DFT results

PdNiGeSi (Pmm2, No. 25), (110) surface plane, 7.0 Å film | DFT-PBE | density of states within about 0.2 eV of the Fermi level: 0.368 states/eV per atom
LiNb2O5 (Pmmn, No. 59), (010) surface plane, 6.1 Å film | DFT-PBE (remark: doubtful) | density of states within about 0.2 eV of the Fermi level: 0.253 states/eV per atom